First-principles data

Within PBE0@PBE, Li2TaNbO6 [R3] is found to have a calculated direct gap Eg,dir of 6.732 eV.
Within r²SCANh, GaAl4As5 [R3m] is found to have a calculated direct gap Eg,dir of 2.247 eV.